First-principles data

| Compound | Space group | System | Method | Result |
|---|---|---|---|---|
| hexagonal La<sub>2</sub>O<sub>3</sub> | P-3m1 | +3% biaxial strain in the (0001) plane | r2SCAN | E(ε) − E(0) 19.30 meV per atom; average in-plane normal stress (+ tensile, − compressive) 6.009 GPa |
| WMoS2Se2 | Pm | +1.5% uniaxial strain along [100] | SevenNet-l3i5+D3(BJ) (machine-learned potential) | E(ε) − E(0) 1.718 meV per atom; σ (uniaxial, tension positive) 2.005 GPa |
| Pt<sub>2</sub>Fe<sub>9</sub>Ge | Cmmm | -1.5% uniaxial strain along [100] | PET-OMat-S (machine-learned potential) | E(ε) − E(0) 0.788 meV per atom; σ (uniaxial, tension positive) -1.433 GPa |
| Ga<sub>2</sub>NP | P3m1 | -3% biaxial strain in the (0001) plane | PET-OMat-S (machine-learned potential) | E(ε) − E(0) 19.12 meV per atom; average in-plane normal stress (+ tensile, − compressive) -6.446 GPa |
| SnRuBa<sub>2</sub>O<sub>6</sub> | P4/mmm | -2% uniaxial strain along [100] | PET-OMat-S (machine-learned potential) | E(ε) − E(0) 3.604 meV per atom; σ (uniaxial, tension positive) -4.179 GPa |
| ordered Hf<sub>0.5</sub>Zr<sub>0.5</sub>SSe | P-3m1 | +2% biaxial strain in the (0001) plane | PBE+D3(BJ) | E(ε) − E(0) 8.081 meV per atom; average in-plane normal stress (+ tensile, − compressive) 2.796 GPa |
| Sn<sub>2</sub>Cu<sub>3</sub>Ag<sub>3</sub> | Pm | +1.6% uniaxial strain along [001] | PET-OMat-S (machine-learned potential) | E(ε) − E(0) 0.624 meV per atom; σ (uniaxial, tension positive) 0.715 GPa |
| ordered Hf<sub>0.5</sub>Zr<sub>0.5</sub>SnTe<sub>4</sub> | - | nanosheet, -0.75% biaxial strain in its plane | PET-OMat-S (machine-learned potential) | E(ε) − E(0) 0.789 meV per atom; mean in-plane stress (σ<sub>xx</sub> + σ<sub>yy</sub>)/2 (negative in compression) -0.351 N/m |
| RbNiCl3 | P63/mmc | -1% biaxial strain in the (0001) plane | PET-OMat-S (machine-learned potential) | E(ε) − E(0) 0.645 meV per atom; average in-plane normal stress (+ tensile, − compressive) -0.410 GPa |
| NbVCN | P3m1 | +3% biaxial strain in the (0001) plane | PET-OMat-S (machine-learned potential) | E(ε) − E(0) 29.44 meV per atom; average in-plane normal stress (+ tensile, − compressive) 14.99 GPa |
| Fe<sub>2</sub>Mn | C2/m | +0.75% biaxial strain in the (001) plane | MEAM (force field) | E(ε) − E(0) 0.636 meV per atom; average in-plane normal stress (+ tensile, − compressive) 1.095 GPa |
| AlBN<sub>2</sub> | P3m1 | -3% biaxial strain in the (0001) plane, other dimensions held | WC | E(ε) − E(0) 30.51 meV per atom; average in-plane normal stress (+ tensile, − compressive) -21.23 GPa |
| Ga<sub>2</sub>SnO<sub>4</sub> | Ama2 | +6.75% shear strain between [001] and [100] | PBEsol | E(ε) − E(0) 7.232 meV per atom; stress in shear 2.335 GPa |
| ordered PdGe<sub>0.25</sub>Si<sub>0.75</sub> | Pm | +2.4% biaxial strain in the (001) plane | PET-OMat-S (machine-learned potential) | E(ε) − E(0) 9.223 meV per atom; average in-plane normal stress (+ tensile, − compressive) 3.965 GPa |
| ordered In<sub>0.2</sub>Al<sub>0.8</sub>P<sub>0.6</sub>As<sub>0.4</sub> | R3m | +2.4% biaxial strain in the (0001) plane, other dimensions held | GFN1-xTB (tight binding) | E(ε) − E(0) 12.03 meV per atom; average in-plane normal stress (+ tensile, − compressive) 3.387 GPa |
| zinc-blende FeN | F-43m | +2.4% biaxial strain in the (001) plane, other dimensions held | PET-MAD-S 1.6 (machine-learned potential) | E(ε) − E(0) 19.10 meV per atom; average in-plane normal stress (+ tensile, − compressive) 13.06 GPa |